1T-germanium ditelluride [P-3m1] was studied in r²SCAN+D4, where its density equals 6.35 g/cm³, its energy above competing phases equals 135 meV/atom and its states at Fermi level equals 0.61 per eV per atom.